With r2SCAN molecular dynamics, we obtain for the recoil ejection of O from the surface of fluorinated rutile SnO2(110), with 4.7 terminal F and 4.7 bridging F per nm² (O atom 2.02 Å below the topmost atom, with 3 O-Sn bonds to the surface, 9.171 eV recoil along the outward surface normal, 1.29 nm² cell, 0 K, single trajectory) a spin moment inside the atomic spheres of the oxygen at 5.19 fs of 0.00 Bohr magnetons, a spin moment inside the atomic spheres of the oxygen at 10.84 fs of 0.00 Bohr magnetons, a spin moment inside the atomic spheres of the oxygen at 16.76 fs of 0.00 Bohr magnetons, a spin moment inside the atomic spheres of the oxygen at 27.05 fs of 1.31 Bohr magnetons, a spin moment inside the atomic spheres of the oxygen at 40.04 fs of 1.49 Bohr magnetons and a spin moment inside the atomic spheres of the oxygen at 54.34 fs of 1.58 Bohr magnetons.
With r2SCAN molecular dynamics, we obtain for the recoil ejection of O from the surface of initially bare W(110), then modified (added O: 14.2 per nm²) (kick along the outward normal to the O atom, which has 3 O-W bonds to the surface and is outermost, 0.85 nm² cell at 0 K, one trajectory after a recoil of 7.217 eV) a spin moment inside the atomic spheres of the oxygen at 6.04 fs of 0.00 Bohr magnetons, a spin moment inside the atomic spheres of the oxygen at 13.99 fs of 0.00 Bohr magnetons, a spin moment inside the atomic spheres of the oxygen at 26.02 fs of 1.22 Bohr magnetons, a spin moment inside the atomic spheres of the oxygen at 43.04 fs of 1.42 Bohr magnetons and a spin moment inside the atomic spheres of the oxygen at 64.04 fs of 1.54 Bohr magnetons.
Calculations on the recoil ejection of O from the surface of pristine α-MoO3(010) (O atom 1.95 Å below the topmost atom, with 2 O-Mo bonds to the surface, 10.34 eV recoil along the outward surface normal, 1.29 nm² cell, 0 K, single trajectory) with r2SCAN molecular dynamics yield a spin moment inside the atomic spheres of the oxygen at 61.06 fs of 1.50 Bohr magnetons, a spin moment inside the atomic spheres of the oxygen at 82.06 fs of 1.56 Bohr magnetons, a spin moment inside the atomic spheres of the oxygen at 105.27 fs of 1.56 Bohr magnetons, a spin moment inside the atomic spheres of the oxygen at 125.55 fs of 1.56 Bohr magnetons and a spin moment inside the atomic spheres of the oxygen at 149.55 fs of 1.57 Bohr magnetons.